According to r2SCAN meta-GGA, the (101) surface of SmPtGe (space group Pnma) has a γ$_{surf}$ of 1.07 J/m^2.